Computed values

When monoclinic MgHg4STeSe3 (Pm) is calculated with r2SCAN, the mixing energy relative to MgHg4SSe4 and MgHg4STe4 in the R3m structure is 11.18 meV/atom.